First-principles data

surface reaction HCOOH_ads → CHOH_ads + O_ads on Ru(0001) with 2.0 × 10¹⁴ cm⁻² of preadsorbed CH₂CHCHCH₂, supercell area of 1.02 nm² by harmonic transition-state theory on r2SCAN+rVV10//rev-vdW-DF2 (remark: the same calculation in rev-vdW-DF2 missed its lab check on clean surfaces' barriers; an adsorbed state may be short-lived) => 300 °C reverse rate constant per site at unit coverages, log10(k/s⁻¹) 1.7
amorphous indium-zinc oxide (1:2 In:Zn), O atom (bonded to 2 In and 2 Zn; 3.42 Å from the defect) at an O vacancy with one H 2.5 Å away (charge -1; as H on metal; the missing O was bonded to 1 In and 3 Zn; the metals nearest to the vacant site are In at 1.6 Å, Zn at 1.8 Å, Zn at 1.8 Å, Zn at 2.1 Å and In at 3.4 Å) by DFT (r2SCAN) (remark: not checked against measurements; a learned potential made the glass; it may ionize in a larger cell; metals trap two of the electrons, and in HSE06 such forms are almost never as stable as charge +1; without the cell's charged background, about 0.2 eV higher per unit of positive charge; with the core hole its sign may differ) => initial-state chemical shift of the O 1s binding energy from its mean in the defect-free film -0.06 eV, initial-state O 1s core-level binding energy shift relative to the same atom in the defect-free structure 0.02 eV
AlAs (F-43m), under a constant hydrostatic tension of 2 GPa, in shear on (111) along [11-2], other stresses relaxed, stress and strain counted from the hydrostatic state by DFT (r2SCAN) => strain enthalpy ΔH at shear strain γ = 21% 94.6 meV per atom, strain enthalpy ΔH at shear strain γ = 24.5% 123.9 meV per atom, strain enthalpy ΔH at shear strain γ = 28% 155.8 meV per atom, strain enthalpy ΔH at shear strain γ = 31.5% 189.8 meV per atom, strain enthalpy ΔH at shear strain γ = 35% 225.8 meV per atom, strain enthalpy ΔH at shear strain γ = 38.5% 263.1 meV per atom
In-Ga-Zn oxide (amorphous, 2:1:2 metal atomic ratio), Ga atom (neighbours O at 1.84, 1.85 and 1.86 Å; H at 1.62 Å; nearest metal Zn at 2.95 Å; 1.62 Å from the defect) at an O vacancy holding one H (charge +1; as H on metal; the missing O was bonded to 1 In, 1 Ga and 1 Zn; nearest metals Ga at 1.9 Å, Zn at 2.2 Å, Zn at 2.7 Å, In at 3.0 Å and Ga at 3.7 Å) by r2SCAN ΔSCF (remark: not checked against measurements; a learned potential made the glass; without the cell's charged background, about 0.2 eV higher per unit of positive charge) => Ga 2p core-level binding energy shift relative to the Ga average in the defect-free film 0.40 eV